DFT results

Task: estimate the r2SCAN+rVV10 result for a shorted capacitor of tetragonal (P4mm) BaTiO3 (001) between TiN(001) electrodes (16 cation planes thick, ending in TiO2 below and BaO above, rock-salt TiN strained to fit the film, abrupt single-domain model, polarized away from the top interface, at the interface that the polarization points toward) (remark: not checked against measurements; the electrode is strained by up to 6.1%).
Answer: areal number density of titanium–titanium contacts between film and electrode 25.4 per nm², smallest d(Ti–Ti) between film and electrode 2.82 Å, ⟨d⟩ of Ti(film)–Ti(electrode) contacts 2.85 Å, areal density of contacts between barium in the film and titanium in the electrode 12.7 per nm², length of the shortest contact between barium in the film and titanium in the electrode 4.45 Å and average contact length d<sub>avg</sub> from barium in the film to titanium in the electrode 4.45 Å

Q: What does r2SCAN+rVV10 give for an MFM capacitor of tetragonal (P4mm) BaTiO<sub>3</sub> (001) with its TiC(001) top and bottom electrodes shorted (16 cation planes thick, ending in TiO2 below and BaO above, rock-salt TiC strained to fit the film, abrupt single-domain model, polarized toward the top interface, at the interface that the polarization points away from) (remark: not checked against measurements; the electrode is strained by up to 8.2%)?
A: The areal number density of titanium–titanium contacts between film and electrode is 25.4 per nm², the smallest d(Ti–Ti) between film and electrode is 2.97 Å and the ⟨d⟩ of Ti(film)–Ti(electrode) contacts is 2.98 Å.